Calculated properties

PBEsol run on Au3 Pt1 (P4/mmm) finished: volume per atom = 16.5 Å³ per atom
HSE06 run on Ge8 Si3 Sn1 (P3m1) finished: lowest zone-center optical phonon frequency (negative if imaginary) = 42.45 cm⁻¹
HSE06 run on BaAg2Pb2 (I4/mmm) finished: volume per atom = 29.3 Å³ per atom
PBEsol run on La1 O8 V2 Y1 (I4̄), -1% equibiaxial strain in (100) finished: volume per atom = 12.3 Å³ per atom
rVV10 run on Ba1 O6 S1 Se1 (R3) finished: C44 = 2.13 GPa, maximum zone-centre vibrational frequency of the computational cell = 1166 cm⁻¹, alloy formation enthalpy from the R3 parent compounds BaS₂O₆ and BaSe₂O₆ = 0.317 meV per atom, ν_VRH = 0.280, longitudinal wave velocity of the polycrystalline aggregate = 1.989 km/s, transverse elastic wave velocity in the polycrystal = 1.099 km/s
vdW-DF run on KMoCl6 (R-3) (remark: without LO-TO splitting) finished: highest phonon wavenumber at q = 0 (without LO–TO splitting) = 343 cm⁻¹
SOGGA run on Al7 As6 N1 (R3m) (remark: doubtful: it includes the strain energy of another functional's geometry) finished: E_f = -0.31 eV atom⁻¹
OFR2 run on Mo5 W1 (Cmmm) finished: electronic DOS in a window of about ±0.2 eV centered on the Fermi energy = 0.589 states/eV per atom
PBEsol run on Pt2Zn2Ga (P-3m1) finished: E_f = -0.46 eV atom⁻¹
SevenNet-l3i5+D3(BJ) (machine-learned potential) run on Sb3AsO4F4 (P1) (remark: doubtful: it relaxed to a cell whose proportions differ from the given one's by over 8%) finished: bulk modulus B_0 = 14 GPa
PBEsol run on Mo1 Se4 Sr1 (I4₁/a) finished: lowest zone-center optical phonon frequency (negative if imaginary) = -28.21 cm⁻¹
PBEsol run on Mo5 Ta1 (P1̄) finished: electronic DOS in a window of about ±0.4 eV centered on the Fermi energy = 0.531 states/eV per atom, maximum zone-centre vibrational frequency of the computational cell = 261.8 cm⁻¹
PET-OMAD-S (machine-learned potential) run on Mg3 Sn1 Te4 (I4̄2m) finished: lowest zone-center optical phonon frequency (negative if imaginary) = 45.13 cm⁻¹
GFN1-xTB (tight binding) run on h-BN (P63/mmc), -2.4% biaxial strain in the (0001) plane finished: calculated band gap = 4.21 eV; vs observed: unstrained BN (h-BN, P63/mmc): band gap = 5.9 eV (approximate)
HSE06 run on As1 Cd1 Sb1 Sn1 (R3m) finished: calculated band gap = 0.00 eV
r2SCAN run on WTi2C3 (Cm) finished: Ti-site bond length averaged over the 6 nearest neighbours = 2.228 Å
PBEsol run on BaCdB2O5 (C2) finished: static dielectric constant κ = 9.8
RS-DDH run on Ba1 O4 Sr1 (Cmmm) finished: calculated band gap = 5.48 eV
r2SCAN run on Au3 Ti1 (Pm3̄m) finished: lowest zone-center optical phonon frequency (negative if imaginary) = 66.07 cm⁻¹
HSE06 run on Al1 Ga1 S2 Te1 (Cc) finished: E_f = -0.84 eV atom⁻¹
PBEsol run on PbReF6 (R-3) finished: lowest zone-center optical phonon frequency (negative if imaginary) = 71.33 cm⁻¹
HSE06 run on paraelectric BaAl₂O₄, under +5.4% shear between [11̄00] and [0001] finished: calculated band gap = 5.75 eV; vs observed: unstrained BaAl2O4 (P63): band gap = 5.8 eV (approximate)
PBEsol run on Ag1 Cu1 La1 Y1 (P4mm) finished: lowest zone-center optical phonon frequency (negative if imaginary) = 69.75 cm⁻¹
GFN1-xTB (tight binding) run on Al2 As3 Ga1 (Imm2), external pressure of 3 GPa finished: volume per atom = 21.5 Å³ per atom